Compound, Symmetry, Method, R(450 nm) [%], R(550 nm) [%], R(633 nm) [%], R(650 nm) [%]
Ca2Zn3Si, Fmmm, DFT-r2SCAN, 48, 59, 61, 61
Al4Zn2Sc3, C2/m, DFT-r2SCAN, 42, 47, 52, 53
Sn3Au4, I-43d, DFT-r2SCAN, 80, 82, 81, 81
SrAg2Zn, Pnma, DFT-r2SCAN, 64, 68, 72, 72
Sr2Sn3, Immm, DFT-r2SCAN, 51, 49, 46, 46
GaAg2Sr6, Fmmm, DFT-r2SCAN, 41, 71, 70, 69
La2Au3Al, Fmmm, DFT-r2SCAN, 46, 57, 63, 64
CuNi4Sb, C2/m, DFT-r2SCAN, 50, 52, 56, 58
La3Ni4Ge2, C2/m, DFT-r2SCAN, 48, 55, 59, 60
Sn2PtPd, P2_1/m, DFT-r2SCAN, 57, 61, 66, 67
MgFeRuP2, I-4m2, DFT-r2SCAN, 39, 42, 45, 46
NbZr4N4, I4/m, DFT-r2SCAN, 58, 64, 64, 63
Ga2NiTa6, P-62m, DFT-r2SCAN, 51, 53, 55, 55
Ni2CaGeSi, I4mm, DFT-r2SCAN, 38, 39, 48, 50
TmNi4B, P6/mmm, DFT-r2SCAN, 59, 62, 62, 62
Cu2Mg4Ca, P4_2/mnm, DFT-r2SCAN, 77, 82, 81, 81
Pt3V, Pm-3m, DFT-r2SCAN, 69, 61, 60, 60
TaW3Mo8, Cmmm, DFT-r2SCAN, 59, 57, 60, 60
Mo3Fe, Cmmm, DFT-r2SCAN, 57, 60, 63, 63
AuAgPt6B2, P6/mmm, DFT-r2SCAN, 55, 57, 64, 66
Cu2Zr3, P4/mmm, DFT-r2SCAN, 47, 53, 58, 58
Au4In3Sn, Pmm2, DFT-r2SCAN, 79, 80, 80, 80
Cu5Ni5Y2, Pmmm, DFT-r2SCAN, 58, 60, 66, 66
Hf2Mn3Ni, R-3m, DFT-r2SCAN, 53, 58, 58, 58